Crystal; Space group; System; Functional; Remark; Result
6H-carborundum; No. 186; -; r2SCAN; doubtful: it includes the strain energy of another functional's geometry; energy relative to the R3m structure -0.24 meV/atom
Nb2ReTi; No. 10; +2.4% biaxial strain in the (001) plane; PW91; -; volume 17.2 Å³/atom